Fe6PtNi2 (C2/m), (100) surface, 10.5 Å film by DFT (r2SCAN) (remark: doubtful: it includes the strain energy of another functional's geometry) => γ_surf 2.69 J m⁻²